We ran r2SCANh on Zn15Ti16SnO48 [R3] and found that its computed band gap is 1.75 eV. When Ag2Se4W [I-42m, #121] is calculated with r2SCAN meta-GGA, the E_f is -0.28 eV atom⁻¹. We ran r2SCAN meta-GGA on calcium metaniobate [P2_1/c, #14] and found that its bulk elastic modulus is 129 GPa. When Cd2GeS4 [I-4] is calculated with HSE06 hybrid DFT, the computed minimum vertical gap between the valence and conduction bands is 2.80 eV and the computed Eg^SOC is 2.78 eV. When B2F6Po [P3_1, #144] is calculated with r2SCAN+rVV10, the modulus of rigidity (G) is 3 GPa and the E-modulus is 7 GPa. We ran r2SCAN meta-GGA on the (001) surface of ε-tricopper antimonide [Pmmn, #59] and found that its γ_surf is 0.35 J/m2. We ran learned potential, on a structure that it relaxed and DFT didn't on the (210) surface of Ag2Cd8LaTl [I4_1/amd, #141] (slab: large) and found that its H adsorption energy from a machine-learned potential (geometry optimized with that potential, not DFT) is -0.04 eV. When Be2Ga5P5Se2 [Pmn21] is calculated with a search for surface states (r2SCAN) (remark: may differ on a face or cut of like energy), the computed extent of unoccupied surface states into the band gap is 0.04 eV, the computed band gap narrowing due to occupied surface states is 0.00 eV and the computed total in-gap energy width of surface states is 0.04 eV. We ran r2SCAN meta-GGA on polar orthorhombic zirconia and found that its r2SCAN-calculated ε_inf is 5.04. Measurements on ZrO2 (tetragonal, P42/nmc) find an electronic permittivity of 4.9 (orientation average). We ran r2SCAN meta-GGA on Br3F3Hf3Mo4N6S8Zr3 [P3, #143] and found that its D_calc is 5.64 g cm⁻³ and its atomization energy per atom is 5.69 eV atom⁻¹. When the (0001) surface of C5F2Y2Zr4 [R-3m, #166] is calculated with r2SCAN+rVV10, the γ_surf is 0.29 J/m2. We ran HSE06 hybrid DFT on GaNb7O12 [P1, #1] and found that its computed band gap is 0.00 eV.